Simulation summary

GaInZnO4 in R3m, tantalum substituting for zinc, ordered model, charge +3, no free-carrier scattering, 1e20 defects/cm³
functional: PBEsol (partly with r2SCAN force constants) + T-matrix and Boltzmann transport
remark: the same calculation in r2SCAN missed its lab check on dopants that give free carriers; the real, disordered material conducts heat much less well
mean phonon-defect scattering rate at 1.5 THz (mass perturbation only): 4.1 ns⁻¹